Crystal & System & Theory & Remark & Result \\
\hline
SiH$_2$I* dissociation to SiH$_2$* + I* over the Ru/Si-terminated CsCl-type RuSi(110) slab & - & harmonic transition-state theory on RPBE//rev-vdW-DF2 & no saddle was found on the path & log10 k$_f$(200 °C) in s⁻¹ 12.0; log10 k$_f$(300 °C) in s⁻¹ 12.2; log10 k$_f$(400 °C) in s⁻¹ 12.4; log10 of the backward rate constant in site⁻¹ s⁻¹ at 300 °C and unit coverages 11.5 \\
the second intermediate in the aqueous cleavage of the Si-O bond of Si(OSiH3)2(SiH3)-OSiH3 (a cluster model of silicon's native oxide) by HF with H3O⁺ & 3 further explicit waters, etchant at 1 mol/L, its parts already together, associative path; at this point: adduct & ωB97M-V/SMD//B3LYP-D4 & - & Wiberg bond index of the Si–O bond to the leaving group 0.26; partial charge on the central Si from IAO population analysis 1.52 e; leaving O atom charge (IAO) -0.86 e; Wiberg bond index of the newly formed Si–F bond 0.53 \\